Simulation summary

ordered KTa0.5Nb0.5O3 in I4mm / HSE06 (remark: doubtful: it includes the strain energy of another functional's geometry) / energy of mixing from KNbO3 and KTaO3 in the P4mm structure: 2.952 meV/atom